RbK3Te4 (Pmm2)
functional: r²SCAN+rVV10
volume: 44 Å³/atom

As₃KSc₄Te₂ (P6₃/mmc, no. 194)
functional: r2SCAN
net magnetic moment: 0.0 μB/atom